DFT results

| Formula | Symmetry | Method | Energy of formation [eV/atom] |
|---|---|---|---|
| CMoRuSi | P3m1 | r²SCAN | 0.03 |
| Mo3Ta2 | R-3m | PBE+rVV10L | -0.17 |
| InN2Sc | P4/nmm | r²SCAN | -1.06 |
| CHfRuW | P-6m2 | GGA-PBEsol | -0.29 |
| NNbTi | P3m1 | r²SCAN | -1.25 |
| Li2NaS6Y3 | C2/m | PET-OMAD-S (machine-learned potential) | -1.91 |
| Sc2Si | P63/mmc | r²SCAN | -0.61 |
| rock-salt YSe | Fm-3m | rev-vdW-DF2 | -1.85 |